Simulation summary

optB86b-vdW predicts that P_Se in parkerite-type Rh3Bi2Se2 (25% P) has a DOS within ~0.4 eV of EF of 0.496 states/eV per atom.